{"compound": "W2Mo4AlGa", "space_group": "Pmmm", "method": "hybrid DFT (HSE06)", "bulk modulus [GPa]": 260}
{"compound": "RbAgCl3", "space_group": "C2/c", "method": "DFT (PBEsol)", "bulk modulus [GPa]": 13}